DFT results

Compound & Space group & System & Theory & Remark & Formation energy [eV] \\
\hline
ScGa3Al2N6 & R3 & neutral Al vacancy (site 1 of 2), 48-atom cell, from the pure elements & LDA & doubtful: it includes the strain energy of another functional's geometry & 9.70 \\